Computed values

* 5-layer WS2 with AbA BcB AbA BaB AcA stacking, sites lettered from the bottom, anions in capitals: rev-vdW-DF2 (remark: not checked against measurements) mean electrostatic potential at the atomic positions in layer 2 referenced to that in layer 1 (bottom layer counted first) -51.5 mV, mean electrostatic potential at the atomic positions in layer 3 referenced to that in layer 2 (bottom layer counted first) 59.9 mV, mean electrostatic potential at the atomic positions in layer 4 referenced to that in layer 3 (bottom layer counted first) -0.1 mV, mean electrostatic potential at the atomic positions in layer 5 referenced to that in layer 4 (bottom layer counted first) -68.3 mV
* anatase-type TiO2 containing 1 interstitial Li and 1 Ti-site In for every 8 formula units, lowest arrangement found, stress-free, space group Cm: LDA (remark: not checked against measurements) calculated VBM–CBM gap 1.95 eV